Calculated properties

| compound | symmetry | case | theory | DOS near EF (about ±0.4 eV) [states/eV per atom] | net magnetic moment of the simulation cell (spin only) [Bohr magnetons] | maximum spin magnetic moment on a single atom [Bohr magnetons] | spin polarization near EF [%] |
|---|---|---|---|---|---|---|---|
| CrMoN2 | Pmm2 | neutral Cr vacancy, 32-atom cell | PBEsol | 0.544 | 0.003 | 0.002 | 0.50 |